Calculated properties

Al2CoTi [P4/mmm]
functional: RPBE
density of states N(E) averaged over approximately EF ± 0.2 eV: 0.871 states/eV per atom
mean magnitude of the group velocity on the Fermi surface: 3.051 10⁵ m/s

FeB-type ZrSi, -0.75% isotropic strain within the (010) plane
functional: PBE
density of states N(E) averaged over approximately EF ± 0.2 eV: 0.262 states/eV per atom
strain energy Es: 1.686 meV atom⁻¹
half-trace of the in-plane stress tensor (compression negative): -2.094 GPa

Pb2TiNbO6 [P4/mmm]
functional: PBE
density of states N(E) averaged over approximately EF ± 0.2 eV: 0.240 states/eV per atom

In5PAs2Sb2 [R3m]
functional: PBE
remark: doubtful
density of states N(E) averaged over approximately EF ± 0.2 eV: 0.045 states/eV per atom

Fe2CoPd [P4/mmm], -1.5% biaxial strain in the (001) plane
functional: vdW-DF-cx
density of states N(E) averaged over approximately EF ± 0.2 eV: 0.822 states/eV per atom
mean magnitude of the group velocity on the Fermi surface: 3.145 10⁵ m/s
spin polarisation near the Fermi level: -62.51 %
highest spin moment of any atom: 2.827 μB

Bi2V3Sc3 [Amm2], at 0.5 GPa
functional: optB88-vdW
remark: doubtful
density of states N(E) averaged over approximately EF ± 0.2 eV: 1.163 states/eV per atom

AgNi [Pm-3m]
functional: rev-vdW-DF2
remark: doubtful
density of states N(E) averaged over approximately EF ± 0.2 eV: 1.155 states/eV per atom
spin polarisation near the Fermi level: -62.12 %

WVN2 [P63/mmc]
functional: r2SCAN
density of states N(E) averaged over approximately EF ± 0.2 eV: 0.261 states/eV per atom